DFT results

According to DD-PBE0 on HSE06 geometries, the F–F complex (F_i–F_O) in monoclinic zirconium(IV) oxide (P21/c) (charge -1, spin 1/2, on the O site with 3 Zr at a mean 2.09 Å, about C1 symmetry, nucleus: Zr with 6 O at 2.13 to 2.30 Å and 2 F at 2.31 to 2.52 Å, with the most spin) (remark: not checked against measurements) has a ⁹¹Zr quadrupole coupling constant CQ of 43.2 MHz.
At the rev-vdW-DF2 level, CH2CHCHCH2 on Ir(100) (1.19 nm² cell) (remark: a forced packing, past saturation) shows a work function for an areal density of 4.2 adsorbates per nm² of 3.97 eV and a q_Bader per adsorbate (average, 4.2 nm⁻²) of -0.31 e.
At the LAK on r²SCAN geometries level, bulk GaP (F-43m) in which Ge substitutes for 6.25% of the Ga (N_Ge = 1.5×10²¹ cm⁻³) (periodic array of neutral dopants, at the undoped r2SCAN lattice, no spin-orbit coupling) (remark: not checked against measurements; its carriers are neither clearly free nor bound) shows a doping-induced valence band edge shift (aligned at the host cores) of -0.064 eV, a VBM spectral weight of 99 %, a fraction of the valence band edge state on germanium of 1.0 % and a valence band edge spin splitting (minority minus majority) of 0.020 eV.
At the r²SCAN+rVV10//rev-vdW-DF2 level, BH2 on Br-precovered Mo(321) (6.3 Br/nm²) (1.11 nm² cell) (remark: the same calculation in rev-vdW-DF2 missed its lab check on clean surfaces) shows a formation energy relative to BH3(g) and H2(g) of -2.39 eV and a change in adsorption energy relative to the clean surface (positive = weaker binding) of 0.57 eV.
At the DFT-HSE06 level, Ir at the Ga position (Ir_Ga) in wurtzite gallium mononitride (P63mc) (charge 0, spin 1, about Cs symmetry, nucleus: Ga with 4 N at 1.94 to 1.97 Å, 3.26 Å from the atom with the most spin) (remark: the isotropic part lacks core polarization) shows a ⁶⁹Ga principal hyperfine coupling constant (smallest in magnitude) of 16.1 MHz, a ⁶⁹Ga principal hyperfine coupling constant (second largest in magnitude) of 16.3 MHz and a gallium-69 hyperfine parameter along the principal axis of strongest coupling of 19.4 MHz.
At the DD-r²SCAN level, the O–H complex (O_i–H_i) in bixbyite diindium trioxide (net spin 1 μB at charge +2 and 0 μB at charge +1, in a metastable form at charge +1) (remark: the pair isn't bound at some charges; the host also self-traps holes; such values missed their lab check) shows an E_abs for hole photoemission to the valence band from q = +2 (vertical) of 2.70 eV.
At the rev-vdW-DF2//r²SCAN+rVV10 level, the reaction Ga* + 3 F* + NH3(g) → GaF3(NH3)(g) at the added Ga atom (originally bonded to 6 F) on GaF3(01-12) with one added GaF3 unit (2.01 nm² cell) (remark: not checked against measurements) shows a net reaction energy per atom removed of 0.61 eV.
At the r²SCAN+rVV10 level, (0001)-oriented wurtzite-type AlN between Ru(0001) electrodes at zero bias (8 cation planes thick, hcp Ru strained to fit the film, abrupt single-domain model, with 1/3 H added for each outermost cation at its top interface) (remark: not checked against measurements) shows an energy difference between polarization states (up minus down) of -0.40 J/m^2 and a top-electrode voltage at which both polarization states are equally stable (to first order) of 0.15 V.
According to LAK on r²SCAN geometries, an O atom (bonded to 2 In and 2 Zn at 2.00 to 2.24 Å) in a-In-Zn-O (cation ratio In:Zn = 1:1) (defect-free, quenched sample 6) (remark: such values missed their lab check; a learned potential made the glass; the sign means little, as η is near 1) has a ¹⁷O quadrupole coupling constant (C_Q) of -2.12 MHz.
At the HSE06-D3(BJ)//r²SCAN+rVV10 level, the reaction H* + H* → H2(g) (recombinative desorption) at two bonded surface atoms (Ga-H and N-H) on otherwise clean GaN(10-10), with one Mg atom in the nearest like top site that isn't bonded to the site (1.32 nm² cell) (remark: not checked against measurements) shows a reaction energy to the separated products of 1.85 eV, an E_rxn, adsorbed final state, no desorption of 1.68 eV and a ΔE_des of the gaseous product of 0.17 eV.
At the RPBE at r²SCAN's lattice level, F on C's site next to Mg on Si's site in 4H-SiC (P63mc) (4H polytype, charge -1, Cs symmetry) shows a fluorine–silicon bond distance in the defect center of 1.663 Å.
At the transition-state theory on r²SCAN+rVV10 level, the etch step (*N)2SiF2 + HCl(g) → (*N)SiClF2 + *NH (HCl breaking the Si-N back bond; once the site has reacted with 1 HF) on a-Si3N4 (NH2 areal density = 4.3 nm⁻², NH areal density = 4.3 nm⁻²) (at the Si that starts bonded to F at 1.59, F at 1.61, N at 1.73 and N at 1.75 Å, whose 1.73 Å bond breaks, 1.16 nm² cell) (remark: this method missed its lab check on barriers; a higher saddle may lie on the way; a proton is already shared or passed in the adsorbed state; its edge-sharing tetrahedra may be unusually reactive; one patch of a glass that a learned potential made; one site of one small amorphous model; the surface is metastable, as it has a lower form) shows a log base 10 of the per-second reaction rate constant of the adsorbed species at 25 °C of -18.7, a log base 10 of the per-second reaction rate constant of the adsorbed species at 250 °C of -5.5 and a log base 10 of the per-second reaction rate constant of the adsorbed species at 600 °C of 1.6.